With ωB97X-D3(BJ), we obtain for gaseous Si2H5(NiPr2)⁻ (doublet, anion of: (diisopropylamino)disilane) (remark: the ion is at best metastable) a Hirshfeld spin population on the SiH3 group of 0.50.